{"compound": "the C11b MoSi2(110) / 4 atomic planes of bcc W(110) / C11b MoSi2(110) junction", "system": "listed from the bottom up, matched at 4:10:4 surface cells, strained by up to 0.7%, each crystal's close-packed rows turned from the last one's by 4° then 4°", "method": "DFT-r2SCAN", "remark": "an idealized interface", "interlayer spacing (between the lower MoSi2 and the W) [Å]": 2.32, "smallest nearest-neighbour Si–W separation between the lower MoSi2 crystal and the tungsten [Å]": 2.60, "smallest nearest-neighbour Mo–W separation between the lower MoSi2 crystal and the tungsten [Å]": 2.73}
{"compound": "the hcp Ru(0001) / Mo-terminated A15 Mo3Al(001) junction", "system": "listed from the bottom up, matched at 15:4 surface cells, strained by up to 1.7%, each crystal's close-packed rows turned from the last one's by 14°", "method": "DFT-r2SCAN", "remark": "an idealized interface; the two crystals' first layers interlock; a lower structure may exist", "interface interlayer spacing, Ru below, Mo3Al above [Å]": 0.20}
{"compound": "the fcc Ir(111) / Ir2Si-terminated MnP-type IrSi(101) junction", "system": "listed from the bottom up, matched at 12:3 surface cells, strained by up to 1.8%, close-packed rows parallel", "method": "DFT-r2SCAN", "remark": "an idealized interface", "interface interlayer spacing, Ir below, IrSi above [Å]": 2.41, "shortest cross-interface Ir-Si distance, bottom Ir to top IrSi [Å]": 2.40, "shortest Ir-Ir distance (between the lower Ir and the upper IrSi) [Å]": 2.50}